Simulation summary

GaBeB [F-43m], temperature: 300, mass of: Be, mass: 1.0 by Boltzmann equation in the hybrid HSE06, with Be's mass set to 1 -> mean lattice thermal conductivity at 300 K by the Boltzmann equation in HSE06, with one element's mass changed 56.43 W/(m K), lattice thermal conductivity in its best direction at 300 K by the Boltzmann equation in HSE06, with one element's mass changed 56.43 W/(m K), lattice thermal conductivity in its worst direction at 300 K by the Boltzmann equation in HSE06, with one element's mass changed 56.43 W/(m K), ratio of the best direction's lattice thermal conductivity to the worst's at 300 K by the Boltzmann equation in HSE06, with one element's mass changed 1.00, mean lattice thermal conductivity with one isotope of each element at 300 K by the Boltzmann equation in HSE06, with one element's mass changed 78.59 W/(m K), mean width of the phonons, as a share of their frequency, at 300 K by the Boltzmann equation in HSE06, with one element's mass changed 0.90 %
K3Ba4Mn12Ga4As16 [P-3m1], (10-10) surface by r2SCAN -> work function 2.72 eV